Calculated properties

Hf2LiN3 in P-3m1, neutral vacant N site (VN), N-rich by DFT (r2SCAN) => defect formation enthalpy ΔHf 4.36 eV
Na2CdO2 in C2/c, neutral Cd vacancy, Cd-rich by DFT (r2SCAN) => defect formation enthalpy ΔHf 4.50 eV
AlC3Ta4 MAX phase, neutral vacant Al site (VAl), Al-rich by DFT (r2SCAN) => defect formation enthalpy ΔHf 1.91 eV
Li8BaPt4 in I4/mmm, neutral Pt vacancy, Pt-rich by DFT (r2SCAN) => defect formation enthalpy ΔHf 2.44 eV
Mn2O8Si2Te in Cm, neutral vacant O site (VO), O-rich by r²SCAN+U => defect formation enthalpy ΔHf 3.54 eV
Li3Mg2NbO6 in Fddd, neutral O vacancy, O-rich by hybrid DFT (HSE06) => defect formation enthalpy ΔHf 6.68 eV
B4Ga2Mo2Ta in Pmma, neutral vacant Ga site (VGa), Ga-rich by DFT (r2SCAN) => defect formation enthalpy ΔHf 0.14 eV
In6Ni4Pt6Sb3TeZr10 in P1, neutral vacant In site (VIn), In-rich by DFT (r2SCAN) => defect formation enthalpy ΔHf 3.39 eV